DFT results

1. Bi2Cu2O2TeSe [P4mm], (100) surface, ending in BiCuOSe over BiCuOTe, from the bulk band edges: DFT (r2SCAN) ionization energy 4.04 eV
2. monoclinic ditellurium pentoxide(001) slab [P2₁], outermost layer O, subsurface Te, from the bulk band edges: hybrid DFT (HSE06) ionization energy 8.25 eV
3. orthorhombic F₁₁YZr₂(100) slab [Ibam], outermost layer F (out of ZrF), subsurface 2 F, Zr (out of ZrF) and 2 F, from the bulk band edges: DFT (r2SCAN) ionization energy 11.23 eV
4. orthorhombic O₇Sn₂Sr₃(001) slab [Cmcm], outermost layer a half-occupied layer of O, subsurface Sr₃Sn₂O₃, from the bulk band edges: DFT (r2SCAN) ionization energy 6.71 eV
5. rhombohedral O₁₁Se₂Ta₂(0001) slab [R3̄m], outermost layer O, subsurface Se, from the bulk band edges: r2SCAN+rVV10 ionization energy 9.55 eV
6. orthorhombic MgO₃Sn₂(100) slab [Pnma], outermost layer O, subsurface MgSn and Sn, from the bulk band edges: hybrid DFT (HSE06) ionization energy 5.05 eV
7. hexagonal BBaFO₃Zn(112̄2) slab [P6̄], outermost layer O, subsurface BaZnBF, from the bulk band edges: hybrid DFT (HSE06) ionization energy 6.95 eV
8. Mg30CdZnO32 [P4/mmm], (100) surface, ending in Mg6CdZnO8 over Mg8O8, from the bulk band edges: DFT (r2SCAN) ionization energy 4.64 eV
9. monoclinic BaNi₂S₄(001) slab [P2₁/m], outermost layer a half-occupied layer of BaS, subsurface S, from the bulk band edges: hybrid DFT (HSE06) ionization energy 5.17 eV
10. elpasolite F₆NaRb₂Y(111) slab [Fm3̄m], outermost layer a half-occupied layer of Na, subsurface RbF₃, from the bulk band edges: DFT (r2SCAN) ionization energy 6.99 eV
11. triclinic C₁₈H₂₀Cu₂I₂N₂O₄S₂(012̄) slab [P1̄], outermost layer H, subsurface H, O, C, H, H, HI, CH, H, C₂OH and CNS, from the bulk band edges: r2SCAN+rVV10 ionization energy 4.70 eV
12. InAlN2 [Pmc21], (100) surface, ending in AlN over InN, from the bulk band edges: hybrid DFT (HSE06) ionization energy 6.61 eV
13. orthorhombic silicon disulfide(100) slab [Ibam], outermost layer S, subsurface Si, from the bulk band edges: r2SCAN+rVV10 ionization energy 6.43 eV
14. trigonal Al₃Cl₁₂Dy(101̄2) slab [P3₁12], outermost layer Cl, subsurface 2 Cl, from the bulk band edges: hybrid DFT (HSE06) (remark: 4f levels left out) ionization energy 9.03 eV
15. orthorhombic Cs₂F₆KTi(101) slab [Immm], outermost layer a half-occupied layer of K, subsurface Cs, from the bulk band edges: hybrid DFT (HSE06) (remark: The ionisation energy lies outside the usual range, so it may be wrong) ionization energy 2.35 eV
16. triclinic BaGa₂S₆Si(010) slab [P1], outermost layer S, subsurface Ba, from the bulk band edges: hybrid DFT (HSE06) ionization energy 6.23 eV